compound	system	functional	remark	E_vac − E_F [eV]
BiGaSe2Te	2D sheet, in the unit cell of BiSbSe2Te	revTPSS	-	5.8
copper monoxide	2D sheet	PBE	-	4.1
Al2PbGeI2	2D sheet	PBE	doubtful	4.0
In2STe2	2D sheet	PBE	doubtful	5.7
CrAsSe4	2D sheet, biaxially strained in plane by +1.5%	HSEsol	doubtful: this k-mesh is coarse for a metal	6.1
ZnSiTe3	2D sheet	r²SCAN	doubtful	5.0
TaMoS2Se2	sheet	r²SCAN	doubtful	5.9
Zn2SeTe	2D sheet	PBE	-	4.6
vanadium(IV) selenide	2D sheet	PW91	doubtful	5.2
cupric telluride	2D sheet, biaxially strained in plane by +1%	r²SCAN	-	4.6
CuSnO2	2D sheet, uniaxial Δa/a_0 = -1%, with a the shortest lattice vector	PBEsol	doubtful	5.2
ZrSnSe4	2D sheet	PW91	-	5.8